DFT results

With AM05, we obtain for HfZrCr2Mo2 intermetallic (Imm2, #44) a calculated energy gap of 0.00 eV.

With PBEsol, we obtain for TaNb3Ni2 (Fmm2) a calculated energy gap of 0.00 eV.

With r²SCAN+D4, we obtain for Rb4K2Au4BrCl (Imm2) a directionally averaged hole effective mass (harmonic mean) of 0.312 m₀.

With r²SCAN+rVV10, we obtain for Hf2Zr2VMoNi2 (I4mm, #107) an electronic DOS in a window of about ±0.4 eV centered on the Fermi energy of 0.822 states/eV per atom, an electron spin polarization in an energy window around EF of -12.83 % and a highest spin moment of any atom of 2.143 μ_B.

With HSE06, we obtain for TaNb2Si3C6 (P3m1, #156) (keeping the TaTi2Si3C6 lattice) a calculated energy gap of 0.00 eV.

With HSE06, we obtain for Y3Au2Ge (P4/mmm) (remark: doubtful: it includes the strain energy of another functional's geometry) a ΔEf of -0.83 eV atom⁻¹.

With B3PW91, we obtain for NaLi2P (R3m) a calculated energy gap of 1.65 eV.

Calculations on K2VI3F (Immm, #71) with r²SCAN+D3(BJ)-ATM yield a highest spin moment of any atom of 2.398 μ_B.

With PET-OMat-S (machine-learned potential), we obtain for the magnesium cadmium mercury sulfide Mg2Cd3HgS6 (P3m1, #156) (remark: without LO-TO splitting) a highest-frequency Γ mode without LO–TO splitting of 359 cm-1.

Measurements on unstrained ZnGeP2 (I-42d) find a smallest direct gap of 2.34 eV (300 K, reflectance spectra). With HSE06, we obtain for chalcopyrite ZnGeP2 (I-42d) (+0.5% biaxial strain in the (110) plane) a calculated direct band gap of 2.109 eV, a strain energy of 0.576 meV atom⁻¹ and an average in-plane normal stress (+ tensile, − compressive) of 0.909 GPa.

With LDA, we obtain for SiP (P-3m1, #164) (+2% biaxial strain parallel to (0001), zero out-of-plane strain) a strain energy of 9.897 meV atom⁻¹ and an average in-plane normal stress (+ tensile, − compressive) of 3.946 GPa.

Calculations on HfTiAu intermetallic (P4/nmm, #129) with HSE06 (remark: without LO-TO splitting) yield a highest-frequency Γ mode without LO–TO splitting of 313 cm-1.